DFT results

With r2SCAN+D4, we obtain for cubic rubidium magnesium trichloride (+1% biaxial strain in the (110) plane, other dimensions held) an energy difference ΔE with respect to the unstrained lattice of 1.342 meV per atom and an average in-plane stress (σ$_{xx}$ + σ$_{yy}$)/2 (tensile > 0) of 0.844 GPa. Calculations on γ-InSe (space group R3m) (-1.2% biaxial strain in the (0001) plane) with r2SCAN+D4 yield an energy difference ΔE with respect to the unstrained lattice of 2.413 meV per atom and an average in-plane stress (σ$_{xx}$ + σ$_{yy}$)/2 (tensile > 0) of -1.058 GPa. With PET-OMat-S (machine-learned potential), we obtain for W (space group Pm-3n) (+1.5% biaxial strain in the (001) plane, other dimensions held) an energy difference ΔE with respect to the unstrained lattice of 15.68 meV per atom and an average in-plane stress (σ$_{xx}$ + σ$_{yy}$)/2 (tensile > 0) of 9.878 GPa. Calculations on LaCO3F (space group P-62m) (+2.4% shear strain between [0001] and [11-20]) with r²SCAN yield an energy difference ΔE with respect to the unstrained lattice of 0.837 meV per atom and a stress in shear of 0.894 GPa.